Calculated properties

1. zinc-blende GaAs in F-43m, Ga on As's site next to S on As's site, in its lowest form at each charge: DFT-HSE06 P_min (q = 0), lowest principal value of the elastic dipole tensor P_ij (P > 0 for expansion) -2.7 eV, intermediate principal elastic dipole component, charge 0 (sign convention: positive = expansive) 2.5 eV, elastic dipole tensor, max. principal value (q = 0, > 0 for expansion) 3.3 eV